Computed values

crystal	space group	system	method	remark	result	expt.
Sr2PtSn6	P-3m1	(0001) facet, film thickness 6.0 Å	DFT-r2SCAN	doubtful	density of states within about 0.2 eV of the Fermi level 0.625 states/eV per atom	-
CsI2F	P4/mmm	-	DFT-PBEsol	-	volume 37.4 Å³ per atom	-
3R β-CuCNS	-	Al-for-Cu substitution, substituted fraction x = 1/8	DFT-HSE06	-	substitution energy 2.79 eV	-
TeP2O6F2	P-3	-	DD-PBE0	-	calculated widest gap near the Fermi level 6.391 eV; calculated gap between filled and empty levels 6.391 eV	-
Mn2ZrWO8	Cmmm	-	PBEsol+DMFT	not the ground state	largest lasting moment of a d shell in the paramagnet 3.884 μB; largest instantaneous moment of a d shell 3.965 μB	-
L10 VRh	-	(110) facet, film thickness 21.0 Å	WC	-	work function 4.68 eV	-
V7Si	I4/mmm	-	DFT-PBEsol	-	volume 12.8 Å³ per atom	-
Ni2SiO4	Fd-3m	Mn substituting for Ni, 1 in 8	DFT-HSE06	-	calculated widest gap near the Fermi level 3.309 eV; calculated gap between filled and empty levels 3.309 eV; net spin moment of the cell 19 μB; largest spin moment on one atom 4.377 μB	-
ordered In0.875Al0.125P0.5As0.5	Pm	Si-for-As substitution (site 3 of 4), dopant: Si, 12.5%	DFT-r2SCAN	-	lattice constant a 7.300 Å; lattice constant b 4.169 Å; lattice constant c 14.02 Å; mean distance from the doped site to its 4 nearest neighbours 2.569 Å; change in volume per atom -0.222 %	-
HfNiSi2	P4/nmm	-	PET-OMat-S (machine-learned potential)	-	shear modulus (Hill average) 86.61 GPa; Young's modulus (Hill average) 215.6 GPa; elastic constant C11 236.1 GPa; elastic constant C12 93.39 GPa; elastic constant C13 97.86 GPa; elastic constant C33 217.0 GPa	-
rock-salt cerium monoxide	-	-	DFT-r2SCAN	-	lattice constant a 4.968 Å	a = 5.089 Å (rock salt, phase prepared at high pressure)
Ga2Al3N5	C2/m	(100) surface, 9.8 Å film	PET-OMat-S (machine-learned potential)	-	surface energy 1.56 J/m²	-
cadmoselite (cadmium(II) selenide)	-	(10-10) facet, film thickness 7.5 Å	DFT-PBEsol	-	calculated band gap 1.32 eV	bulk CdSe (α, P63mc): band gap 1.74 eV (298 K)
TiPdGe	P-62m	Ag-for-Ge substitution (next to 6 Pd and 3 Ti), substituted fraction x = 1/9	mBEEF	doubtful: it includes the strain energy of another functional's geometry	substitution energy 2.27 eV	-
VRuCoSi3	R3m	neutral Ru-on-Co antisite, 24-atom cell, from the pure elements	DFT-PBEsol	-	defect formation energy 0.55 eV	-
In6N2P3As	P3m1	S-for-N substitution (site 2 of 2), substituted fraction x = 1/8	DFT-HSE06	doubtful	net spin moment of the cell 0.000 μB; largest spin moment on one atom 0.000 μB	-
Ta4AuSiC2	P-6m2	Cu substituting for Au, 1 in 4	DFT (LDA)	doubtful: it includes the strain energy of another functional's geometry	substitution energy 0.91 eV	-
MoFe2Pt3	P4/mmm	-	DFT (LDA)	doubtful: it includes the strain energy of another functional's geometry	energy of formation -0.22 eV per atom	-
B1 tantalum(IV) carbide	-	Al-for-Ta substitution, substituted fraction x = 1/16	vdW-DF-cx	doubtful: it includes the strain energy of another functional's geometry	substitution energy 1.81 eV	-
Al6AsSb5	Cm	neutral As-on-Al antisite defect (site 5 of 6), 48-atom host supercell, chemical potentials taken from the elemental phases	PET-OMat-S (machine-learned potential)	-	defect formation energy 1.30 eV	-
Rb2NiCl5	I4mm	(100) facet, film thickness 7.0 Å	r²SCAN+rVV10	-	surface energy 0.22 J/m²	-
Sr4P2ClBr	P2/m	-	v2-sregTM	doubtful	hole mass (harmonic mean over directions) 0.945 m_e	-
ordered Hf2Ge0.5Si0.5	P4/mcc	-	TM	doubtful: it includes the strain energy of another functional's geometry	energy of formation -0.83 eV per atom	-
MgAg2Cu	I4/mmm	(100) facet, film thickness 6.0 Å	DFT-r2SCAN	-	work function 4.16 eV	-
ordered InP0.25As0.75	R-3m	-	DFT-PBEsol	-	lowest optical phonon at the zone centre (negative if imaginary) 54.30 cm⁻¹	-
ordered Cd0.25Zn0.75S0.5Se0.5	Cm	-	Stillinger-Weber (force field)	-	lowest optical phonon at the zone centre (negative if imaginary) 86.89 cm⁻¹	-
ordered KHf0.5Zr0.5O3	Cm	-	DFT-HSE06	doubtful: two programs disagree under PBEsol	lattice constant a 11.11 Å	-
Mn3N	P-6m2	-	DFT-HSE06	-	calculated band gap 0.00 eV	-
cubic BaSnO3	Pm-3m	Nb substituting for Ba, 1 in 8	DFT-PBEsol	doubtful: the result may have an error that comes from the set-up or the analysis	mean distance from the doped site to its 12 nearest neighbours 2.717 Å	-
V2CdBr6	C2/m	sheet, 1 layer	r²SCAN+D3(BJ)	not the ground state	cleavage energy 0.22 J/m²	-
ordered Mg0.5Cd0.5S	R3m	neutral S vacancy defect (next to 4 Mg), 32-atom host supercell, chemical potentials taken from the elemental phases	DFT-r2SCAN	-	defect formation energy 4.93 eV	-
Sr5Bi2O2	P4/mmm	S-for-O substitution, substituted fraction x = 1/8	optB88-vdW	doubtful: it includes the strain energy of another functional's geometry	substitution energy 1.90 eV	-